DFT results

formula	space group	case	method	remark	energy of the cheapest swap of two unlike atoms [eV]
HoO6Ra2Sb	Fm-3m	-	r²SCAN	-	2.95
CuSbSe	Pnma	-	r²SCAN	-	1.29
Ni2Sc3	P-1	elements: metals	r²SCAN	-	1.08
CrB-type GaLa	Cmcm	-	r²SCAN	another defect is cheaper	3.41